1. Pca2₁ HfO2 with 6.25% La on cation sites and compensating vacancies on 1.56% of O sites, dopants filling adjacent cation planes perpendicular to the b axis in turn, stress-free, Hf30La2O63 cell, uniform polarization reversal with the polar and spacer layers swapping roles: HSE06 on r²SCAN+rVV10 geometries (remark: another path to the same state is lower) calculated band gap (at the transition state) 5.01 eV
2. monoclinic HfO2 [P2_1/c], Ti_Hf–Ca_Hf complex, charge -1, spin 1/2, about C1 symmetry, nucleus: Ti with 6 O at 1.84 to 2.16 Å, part of the defect, 2.78 Å from the atom with the most spin: HSE06 hybrid DFT (remark: transition-metal guests' couplings missed their lab check; this charge is never the stable one) principal value of A(⁴⁷Ti) with the smallest magnitude 1.98 MHz, ⁴⁷Ti hyperfine matrix eigenvalue with the second-largest absolute value 2.16 MHz, principal titanium-47 hyperfine parameter of greatest magnitude 2.34 MHz, core-polarization (CP) term of the ⁴⁷Ti contact hyperfine interaction -1.28 MHz
3. glassy InGaZnO4, In atom (bonded to 5 O; 3.92 Å from the defect) at an O vacancy holding one H (charge -1; as H on metal; the missing O was bonded to 1 In and 2 Ga; nearest metals Ga at 1.7 Å, Ga at 1.8 Å, In at 2.4 Å, Zn at 2.8 Å and Zn at 3.2 Å): r2SCAN meta-GGA (remark: such values missed their lab check, which had only other elements; a learned potential made the glass; metals trap two of the electrons, and in HSE06 such forms are almost never as stable as charge +1) ¹¹⁵In NMR quadrupolar coupling parameter C_Q 273 MHz, asymmetry ηQ of the quadrupole coupling tensor 0.48
4. HfZrO4 [Pc], Fe on Hf's site, net spin 5 μB at charge +1 and 6 μB at charge 0: HISS (remark: the same atoms are lower as another defect; the spin is unsure; such values missed their lab check) FWHM at 0 K of the luminescence from electron capture by a centre of charge +1 0.64 eV
5. a bilayer of SnSSe (S-Sn-Se from the bottom) on SnS2 in AbC BcA stacking, sites lettered from the bottom, anions in capitals, strained to a common lattice: DFT-LDA (remark: not checked against measurements) ΔE relative to AbC AbC stacking 28.69 meV per unit cell, interlayer distance between facing atomic planes 2.886 angstrom, potential step (top vacuum minus bottom vacuum) 294.1 mV, rigid-layer shear mode frequency 16.6 cm^-1, layer-breathing phonon frequency with the layers treated as rigid 31.1 cm^-1
6. reaction Si2Cl6* → SiCl2SiCl3* + Cl* on Si-terminated tetragonal MoSi2(112) precovered with 8.1 CO per nm², 1.24 nm² cell: rev-vdW-DF2 (remark: this method missed its lab check on clean surfaces' barriers; the layer has a lower arrangement that the search missed; the surface itself rearranges; the layer rearranges into a lower form than its reference; may include a further rebuilding of the surface; only an estimate, as no saddle converged) saddle-point energy with respect to the gaseous reactant 1.09 eV
7. gas-phase dissociative ionization e⁻ + Zr(MeCp)(OMe) → Zr(OMe) + MeCp⁺ + 2 e⁻: CCSD(T)//ωB97X-D3(BJ) (remark: not checked against measurements; a ground state's spin is unsure) thermodynamic threshold (T = 0 K) 12.50 eV
8. ZnO, Pb_Zn, charge +1, spin 1/2, about C3v symmetry, nucleus: O with 3 Zn at 2.00 to 2.01 Å and 1 Pb at 2.19 Å, 2.19 Å from the atom with the most spin, mean of 4 alike: r²SCAN on HSE06 geometries e²qQ/h for ¹⁷O -1.90 MHz, spin density integrated over the atom's Voronoi cell 0.154 electrons